Computed values

| Crystal | Space group | System | Functional | Remark | Energy of substitution [eV] |
|---|---|---|---|---|---|
| SrAgO2 | C2/m | Au substituting for Ag (10-fold site), 1 in 6 | HSE06 hybrid DFT | doubtful: it includes the strain energy of another functional's geometry | 0.1 |
| monoclinic Ag6SnZn6 | C2/m, #12 | Mg_Zn defect (site 1 of 2), site fraction 1/12 | vdW-DF3-opt1 | doubtful: it includes the strain energy of another functional's geometry | -0.2 |
| YAgZrS4 | Imma | Bi substituting for S (next to 1 Ag, 2 Y and 1 Zr), 1 in 16 | DFT (PBEsol) | - | 3.7 |
| triclinic HgIn2Te2 | P-1, #2 | Pb_In defect (next to 2 Hg and 4 Te), site fraction 1/12 | DFT-LDA | doubtful: it includes the strain energy of another functional's geometry | 0.1 |
| Na3AlAs2 | Ibam | P substituting for As, 1 in 16 | r2SCAN+rVV10 | doubtful: it includes the strain energy of another functional's geometry | 0.0 |
| SrAuP | P213 | K substituting for Sr, 1 in 8 | DFT-LDA | doubtful: it includes the strain energy of another functional's geometry | 1.6 |
| tetragonal Ag2Mo5 | I4/mmm, #139 | Cu_Ag defect, site fraction 1/10 | r2SCAN+SOC | doubtful: it includes the strain energy of another functional's geometry | -0.3 |
| trigonal HgPSb | P3m1, #156 | Ge_Sb defect, site fraction 1/9 | DFT-LDA | doubtful: it includes the strain energy of another functional's geometry | 0.0 |
| CaBi2ZrO6 | R3 | Cd substituting for Bi (site 2 of 2), 1 in 8 | PET-OMat-S (machine-learned potential) | - | 0.9 |
| cubic IrRuScZr | F-43m, #216 | W_Sc defect, site fraction 1/8 | BLYP | doubtful: it includes the strain energy of another functional's geometry | 3.3 |
| hexagonal Al10Mn3 | P6_3/mmc, #194 | Ni_Al defect (12-fold site), site fraction 1/20 | DFT (PBEsol) | - | -0.4 |
| beta-B2Mo | - | Br_B defect (site 1 of 2), site fraction 1/16 | DFT (PBEsol) | - | 5.6 |
| trigonal ordered Mg0.125Cd0.875O | P3m1, #156 | Au_Cd defect (site 2 of 3), site fraction 1/21 | r2SCAN meta-GGA | - | 3.4 |
| trigonal PtS3Se3Sn2 | P3m1, #156 | Ge_Sn defect (site 2 of 2), site fraction 1/8 | r2SCAN+rVV10 | doubtful: it includes the strain energy of another functional's geometry | 1.0 |
| chalcopyrite As2SnZn | - | Ge_Zn defect, site fraction 1/8 | DFT-LDA | doubtful: it includes the strain energy of another functional's geometry | 1.6 |
| monoclinic As3BiS6 | P2_1/m, #11 | Sb_S defect (site 1 of 6), site fraction 1/24 | r2SCAN+D3(BJ) | doubtful | 0.9 |
| HfPd3Te7Se | P3m1 | Pb substituting for Pd (site 3 of 3), 1 in 9 | r2SCAN meta-GGA | doubtful: it includes the strain energy of another functional's geometry | 0.7 |
| stannite CdCu2GeTe4 | - | Au_Cu defect, site fraction 1/8 | PET-MAD-S 1.6 (machine-learned potential) | - | 0.4 |
| CuAu-type CuInS2 | - | Ga_In defect, site fraction 1/8 | r2SCAN+rVV10 | - | -0.2 |
| tetragonal CaZn11 | I4_1/amd, #141 | Cd_Zn defect (site 1 of 3), site fraction 1/22 | r2SCAN-L | doubtful: it includes the strain energy of another functional's geometry | 0.0 |
| tetragonal CuPt6W | P4/mmm, #123 | Ga_Pt defect (next to 4 Cu and 8 Pt), site fraction 1/24 | DFT (PBEsol) | - | -1.1 |
| rhombohedral ordered Sn0.1875Si0.3125Ge0.5 | R3m, #160 | As_Ge defect (site 5 of 8), site fraction 1/24 | DFT (PBEsol) | doubtful: it relaxed to a cell whose proportions differ from the given one's by over 8% | 0.5 |
| tetragonal IrNbSr | P4/nmm, #129 | W_Nb defect, site fraction 1/8 | r2SCAN meta-GGA | - | 0.9 |
| orthorhombic AlBNP | Pmc2_1, #26 | Ga_B defect, site fraction 1/8 | HSE06 hybrid DFT | doubtful: it includes the strain energy of another functional's geometry | 0.3 |